First-principles data

Mg2Zn2CdSe4Te [Cm] by DFT (PBEsol) => average distance from Zn to its 4 nearest neighbors 2.490 Å, average distance from Cd to its 4 nearest neighbors 2.630 Å
stannite Cu₂CdGeSe₄ [I-42m], Ga-on-Ge substitution, 1 out of 4 by HSE06 hybrid DFT => calculated highest occupied to lowest unoccupied eigenvalue gap 0.000 eV
IrIn [C2/m], (010) surface, 6.7 Å film by DFT (PBEsol) => calculated bandgap 0.0 eV
monoclinic Sn₃S₄Se₂ [C2/m], 2D sheet, 1-layer-thick film by SevenNet-l3i5+D3(BJ) (machine-learned potential) => cleaving energy 0.3 J/m2
tetragonal Cr₆N₂AsP [I-42m] by HSE12 => total magnetic moment per atom 0.8 Bohr magnetons per atom
orthorhombic MgPtP [Pmc2₁], O-on-P substitution (site 1 of 2), 1 out of 8 by HSE06 hybrid DFT => DOS near EF (about ±0.4 eV) 0.219 states/eV per atom
SnSi2Ge3 [Cmc21], (110) surface, 7.9 Å film, hydrogen-capped by WC => calculated minimum direct energy gap 1.488 eV
SrTiPt2Al [I-4m2], Sn substituting for Al, 1 in 5 by r2SCAN meta-GGA => DOS near EF (about ±0.4 eV) 0.831 states/eV per atom
cubic Ba₃Ta₄O₁₂ [Im-3m] by r2SCAN meta-GGA => E_f -3.2 eV per atom
monoclinic Mn₃Pd₇(100) [C2/m], 20.3 Å thick by DFT-LDA (remark: not the ground state) => work function Φ 4.5 eV
orthorhombic Pd₇InGe₂ [Fmmm], As-on-Ge substitution, 1 out of 6 by PET-MAD-S 1.6 (machine-learned potential) => substitution energy 0.2 eV
AgCu19 [P-1], neutral Cu vacancy (site 9 of 10), 40-atom cell, Ag-rich by r2SCAN+SOC (remark: doubtful: it includes the strain energy of another functional's geometry) => formation enthalpy 1.2 eV
TiNb2Mo4Al [R-3m], neutral Al-on-Nb antisite, 32-atom cell by HSE06 hybrid DFT => DOS near EF (about ±0.4 eV) 0.733 states/eV per atom
LaCuNiGe2 [P4/nmm], (100) surface, 8.4 Å film by DFT (PBEsol) => E_surf 1.4 J/m2
rhombohedral Gd₆MoO₁₂ [R-3] by WC => maximum spin magnetic moment on a single atom 6.869 μ_B
orthorhombic P [Amm2], neutral interstitial Cu, cell size N_atoms = 24 by HSE06+D3(BJ) => calculated maximum gap around the Fermi energy 1.311 eV, calculated highest occupied to lowest unoccupied eigenvalue gap 0.000 eV; vs expt.: undoped P (black, Cmce): band gap = 0.31 eV (electrical and photoconductivity measurements)
NiPtAl2O8 [Pmmm] by DFT (PBEsol) => average volume per atom 9 A^3/atom
orthorhombic Ca₃Ag₂Zn [Cmmm] by DFT (PBEsol) => DOS near EF (about ±0.4 eV) 0.704 states/eV per atom
rhombohedral Ba₂AuO₂Cl [R-3m], neutral vacancy on the Au sublattice, cell size N_atoms = 42 by DFT-LDA (remark: doubtful: the moment doesn't fit the electron count, so bands are partly filled on this k-mesh) => total magnetization of the cell 0.855 μ_B, maximum spin magnetic moment on a single atom 0.043 μ_B
TiV2Si6 [C222], neutral Si vacancy (next to 5 Si, 1 Ti and 4 V), 36-atom cell by HISS => DOS near EF (about ±0.4 eV) 0.311 states/eV per atom
ScHfIr₂, film, in (100) orientation,, approximately 9 Å thick, {110} in cubic notation, with platinum replacing the outermost iridium by DFT-LDA => DOS near EF (about ±0.2 eV) 0.535 states/eV per atom
Mg3NiIn3Ge2 [P-62m] by MACE-MPA-0 (machine-learned potential) => shear modulus (VRH average) 13.26 GPa, Hill Young's modulus EH 36.79 GPa, single-crystal elastic constant C11 69.78 GPa, single-crystal elastic constant C12 49.00 GPa, single-crystal elastic constant C13 47.14 GPa, single-crystal elastic constant C33 65.34 GPa
hexagonal TiMo₇N₈ [P-6m2] by PET-OMat-S (machine-learned potential) => shear modulus (VRH average) 201.7 GPa, Hill Young's modulus EH 504.3 GPa, single-crystal elastic constant C11 567.2 GPa, single-crystal elastic constant C12 206.4 GPa, single-crystal elastic constant C13 198.5 GPa, single-crystal elastic constant C33 694.4 GPa
orthorhombic Cd₂Hg₃S₃Se₂(010) [Imm2], 8.5 Å thick by HSE06 hybrid DFT => ionisation energy 6.0 eV